DFT results

| formula | space group | case | functional | remark | result |
|---|---|---|---|---|---|
| gas-phase dissociative electron attachment e⁻ + Ni(CO)(N2) → Ni(N2)⁻ (as loosely held pieces) + CO | - | - | B2GP-PLYP-D3(BJ)//ωB97X-D3(BJ) | not checked against measurements; the double hybrid and the other functionals disagree | thermochemical threshold energy at 0 K 3.08 eV |
| amorphous Ta$_2$O$_5$ with 4.7 OH/nm² | - | reaction O-H* + hexyne → O-(hexyne·H)* (hexyne = 3-hexyne), at a gas pressure of 10 Pa, in a 1.27 nm² simulation cell | transition-state theory on rev-vdW-DF2//r2SCAN+rVV10 | this method missed its lab check on sticking probabilities; a lower path may exist; one patch of a glass that a learned potential made; the saddle may be that of another motion; the slab has a lower form | Arrhenius activation energy of the reaction from the adsorbed state (250 °C) 1.37 eV; log10 of the rate constant of the reaction from the adsorbed state in s⁻¹ (250 °C) -1.7; log10 of the reverse rate constant in s⁻¹ (250 °C) -7.1; log10 of the reaction probability per collision (250 °C) -11.4 |
| NH$_3$* dissociation to NH$_2$* and H* on the Rh(111) surface at a Cp precoverage of 1.3 nm⁻² | - | cell cross-section 1.57 nm^2 | rev-vdW-DF2 | this method missed its lab check on clean surfaces' barriers; the clean surface's cell may differ in width | energy of the transition state less that on the clean surface, both relative to the gas 0.11 eV |
| gas-phase dissociation SiH3(StBu) → SiH2(StBu) + H | - | - | B2GP-PLYP-D3(BJ)//ωB97X-D3(BJ) | not checked against measurements | bond dissociation energy at 0 K 3.69 eV |
| capacitor at V = 0 (film: wurtzite Al$_{0.67}$Sc$_{0.33}$N (0001), both electrodes: TiN (111) with Ti termination) | - | single-domain ordered alloy film of 8 cation planes, less abundant cation in zigzag chains, atomically sharp contacts to rock-salt TiN strained to the film, first plane at the interface P points away from | r2SCAN+rVV10 | not checked against measurements; the electrode is strained by up to 5.6% | out-of-plane polar cation-anion offset in cation plane 7 0.53 Å; out-of-plane polar cation-anion offset in cation plane 8 0.56 Å |
| a-Si$_3$N$_4$ surface bearing 4.3 NH$_2$ groups and 4.3 NH groups per nm² | - | reaction [C2H2N3]* + MoO2Cl2 → Cl* + [C2H2N3]MoO2Cl at a full inhibitor layer of 1,2,4-triazole (bound by triazole + NH2* → C2H2N3* + NH3; 3.4 per nm²), less one molecule per cell,, at a gas pressure of 10 Pa, in a 1.16 nm² simulation cell | transition-state theory on HSE06-D3(BJ)//r2SCAN+rVV10 | not checked against measurements; its edge-sharing tetrahedra may be unusually reactive; one patch of a glass that a learned potential made; the slab has a lower form; with estimated vibrations | log10 of the net rate per site in s⁻¹, ignoring competing reactions (250 °C) -14.4; log10 of the net rate per site in s⁻¹, ignoring competing reactions (400 °C) -11.2; log10 of the net rate per site in s⁻¹, ignoring competing reactions (550 °C) -9.3 |
| 2H-aluminum nitride | - | point defect Li$_\text{Al}$, neutral charge state, spin moment 2 μ$_B$, defect density 1×10²⁰ cm⁻³, within the RTA at 300 K | r2SCAN + T-matrix and Boltzmann transport | this method missed its lab check; leaves out scattering by the defect's spin or reorientation; the change in the bonds probably reaches beyond the atoms calculated; rough, as its electronic state depends on the k-points | phonon frequency (below which 50% of the heat is carried) 3.2 THz; phonon mean free path (below which 50% of the heat is carried) 450 nm |
| an O vacancy near the interface of amorphous ZrO2 on amorphous Al2O3 | - | 1.8 Å into the amorphous ZrO2 from interface 1, at a site bonded to 4 Zr | TASK | one site in one model; the glass itself may hold the carrier; a lower structure may be missing; the same calculation in HSE06 missed its lab check | transition level above valence band of amorphous ZrO2 (+2/+1) 4.01 eV |
| gaseous AlF3(SMe2) | - | name: (dimethyl sulfide)trifluoroaluminium | ωB97M-V//ωB97X-D3(BJ) | not checked against measurements; spin-contaminated | anion vertical detachment energy (the anion is in loosely held pieces) 4.63 eV |
| MgO | Fm-3m | C on O's site, charge +2, spin 1, about C2v symmetry, nucleus: O with 6 Mg at 2.09 to 2.16 Å, 2.78 Å from the atom with the most spin, mean of 4 alike | r2SCAN on HSE06 geometries | this charge is never the stable one; the sign means little, as η is near 1 | quadrupole coupling eQVzz/h of ¹⁷O 0.98 MHz |
| surface reaction cyclo[C(CH$_2$CH$_3$)(SiH$_3$)CHCHCHCH](ads) → EtCp(ads) + SiH$_3$(ads) on Ru/Si-terminated RuSi(110) (CsCl structure) | - | - | r2SCAN+rVV10//rev-vdW-DF2 | the same calculation in rev-vdW-DF2 missed its lab check; it probably has a faster way to split | activation barrier from the adsorbed reactant 1.20 eV; energy of the transition state relative to the gas-phase reactant -1.52 eV |
| I2 on Si-terminated RhSi(011) (MnP prototype, axes b < a < c) | - | - | r2SCAN+rVV10//rev-vdW-DF2 | the same calculation in rev-vdW-DF2 missed its lab check; some starts fell apart, so it may be short-lived | adsorption energy (negative if bound) -1.25 eV; formation energy (against HI(g) and H2(g)) -1.15 eV |